{"compound": "hcp titanium", "method": "DFT (PBEsol)", "ρλ figure of merit for c-axis transport [10⁻¹⁶ Ω m²]": 9.606}
{"compound": "Cu₃PtNiCo", "space_group": "P3m1", "system": "superlattice with a 1 + 1 repeat", "method": "DFT (PBEsol)", "magnetization M [μ_B/atom]": 0.4}